DFT results

DFT-PBEsol predicts that an SnS-type monolayer of SnTe (at +2% biaxial strain, relaxed from a polar start) (remark: not checked against measurements) has a lattice constant along the armchair (AC) axis of 4.563 Å, a lattice parameter (zigzag) of 4.563 Å, a separation of the two outermost atomic planes of 3.09 Å, a metal off-centring along the armchair axis of 0.144 Å, an in-plane 2D polarization of 143 pC/m and a cation effective charge over the full polar displacement of 6.4 e.

DFT (LDA) predicts that a single-layer SnS sheet with the SnS-type lattice (biaxial strain ε = -2%, relaxation started from a polar configuration) (remark: not checked against measurements; it has no polar well) has a lattice constant along the armchair (AC) axis of 3.947 Å, a lattice parameter (zigzag) of 3.921 Å, a separation of the two outermost atomic planes of 3.06 Å, a metal off-centring along the armchair axis of -0.001 Å, a σ_AC (2D stress along armchair, positive for tension) of -0.60 N/m and a 2D normal stress along the zigzag axis (tension positive, compression negative) of -0.77 N/m.

DFT-r2SCAN gives monolayer SnSe (SnS type) (armchair strain: -2%, zigzag axis: fixed, ions relaxed, initial structure: polar) (remark: not checked against measurements) a lattice constant along the armchair (AC) axis of 4.516 Å, a lattice parameter (zigzag) of 4.158 Å, a separation of the two outermost atomic planes of 2.93 Å, a metal off-centring along the armchair axis of 0.387 Å, an in-plane 2D polarization of 322 pC/m and a cation effective charge over the full polar displacement of 4.9 e.

DFT-r2SCAN gives an SnS-type monolayer of GeSe (at +1% biaxial strain, relaxed from a polar start) (remark: not checked against measurements) a lattice constant along the armchair (AC) axis of 4.800 Å, a lattice parameter (zigzag) of 3.790 Å, a separation of the two outermost atomic planes of 2.61 Å, a metal off-centring along the armchair axis of 0.678 Å, an in-plane 2D polarization of 506 pC/m and a cation effective charge over the full polar displacement of 4.2 e.

DFT (LDA) gives monolayer GeS (SnS type) (biaxial strain ε = +1%, relaxation started from a polar configuration) (remark: not checked against measurements) a lattice constant along the armchair (AC) axis of 4.004 Å, a lattice parameter (zigzag) of 3.752 Å, a separation of the two outermost atomic planes of 2.41 Å, a metal off-centring along the armchair axis of 0.350 Å, an in-plane 2D polarization of 363 pC/m and a cation effective charge over the full polar displacement of 4.9 e.